Calculated properties

Ag3SeBr (#11) by HSE06 → theoretical energy band gap 0.92 eV
HfS3 (#11) by r²SCAN+D4 → net magnetization 0.00 μ_B/atom
Bi12Os4Ba (#204) by a learned potential, at 300 K with vibrations, on a structure that the potential relaxed and DFT didn't → volume at 300 K from a machine-learned potential including vibrational effects 27.17 Å³ per atom
half-Heusler IrTiSb by r2SCAN → high-frequency dielectric constant 16.21, lowest zone-center optical phonon frequency 192 cm^-1, highest optical phonon frequency for q → 0 including the nonanalytic term 264 cm^-1